Computed values

* Au3Cl2Br (No. 139): PBEsol (remark: doubtful: the cell is unstable against strain in DFT) C11 44.76 GPa, C12 43.38 GPa, C13 69.66 GPa, C33 129.6 GPa, C44 -3.99 GPa
* B2 PdMg: EAM (force field) C11 93.05 GPa, C12 102.1 GPa, C44 72.27 GPa
* Ta (tantalum) (No. 225): PBE (remark: doubtful: the cell is unstable against strain in DFT) C11 114.5 GPa, C12 230.7 GPa, C44 62.78 GPa
* Nb3Sn (niobium-tin) (No. 221): PET-OMat-S (machine-learned potential) (remark: doubtful: the cell is unstable against strain in DFT) C11 139.6 GPa, C12 149.8 GPa, C44 82.84 GPa
* bcc cobalt: optB86b-vdW (remark: doubtful: the cell is unstable against strain in DFT) C11 190.2 GPa, C12 243.0 GPa, C44 144.9 GPa
* CdCl2 (cadmium chloride) (No. 137): SevenNet-0+D3(BJ) (machine-learned potential) (remark: doubtful: the cell is unstable against strain in DFT) C11 46.48 GPa, C12 50.02 GPa, C13 22.51 GPa, C33 21.32 GPa, C44 0.77 GPa
* MnFePd3Ni3 (No. 115): SevenNet-l3i5 (machine-learned potential) C11 187.3 GPa, C12 195.9 GPa, C13 130.3 GPa, C33 195.7 GPa, C44 56.55 GPa
* δ-TiH2 (Fm-3m): LDA (remark: doubtful: the cell is unstable against strain in DFT) C11 139.7 GPa, C12 175.8 GPa, C44 -13.09 GPa
* GeSnO2 (P4/nmm): rev-vdW-DF2 C11 95.83 GPa, C12 97.72 GPa, C13 15.29 GPa, C33 33.60 GPa, C44 17.44 GPa
* ZrNbO4 (No. 115): MACE-MPA-0 (machine-learned potential) C11 314.8 GPa, C12 225.0 GPa, C13 83.53 GPa, C33 280.4 GPa, C44 -36.12 GPa
* Ti (Im-3m): PBEsol (remark: doubtful: the cell is unstable against strain in DFT) C11 102.2 GPa, C12 121.9 GPa, C44 39.60 GPa
* LuScO3 (P3m1): SevenNet-0 (machine-learned potential) C11 258.7 GPa, C12 169.2 GPa, C13 115.0 GPa, C33 169.2 GPa, C44 73.58 GPa